Simulation summary

crystal; symmetry; method; remark; result; measured
GaAuS₂; P3m1, #156; DFT (PBEsol); doubtful; "theoretical density 6.366 g cm⁻³; mean distance to the closest neighbouring atom 2.306 angstrom; unit-cell edge length a 3.892 angstrom; average distance from the Ga site to its 4 nearest neighbors 2.384 angstrom"; -
K₃P; P6₃/mmc, #194; DFT (PBE); -; "theoretical density 1.702 g cm⁻³; mean distance to the closest neighbouring atom 3.322 angstrom; unit-cell edge length a 5.738 angstrom; unit-cell edge length c 10.14 angstrom; average distance from the P site to its 11 nearest neighbors 3.550 angstrom"; a = 5.691, c = 10.05 Å (Na3As type)
AlSc₂YN₄; R3m, #160; DFT (PBE); -; "theoretical density 4.713 g cm⁻³; mean distance to the closest neighbouring atom 2.235 angstrom; unit-cell edge length a 3.204 angstrom; unit-cell edge length c 31.13 angstrom; average distance from the Al site to its 6 nearest neighbors 2.165 angstrom"; -
Zn₅CdSe₆; Amm2, #38; PBE+D3(BJ); -; "theoretical density 4.903 g cm⁻³; mean distance to the closest neighbouring atom 2.371 angstrom; unit-cell edge length a 6.948 angstrom; cell length b 4.102 angstrom; unit-cell edge length c 21.70 angstrom; average Se-site bond length (first coordination sphere) 2.377 angstrom"; -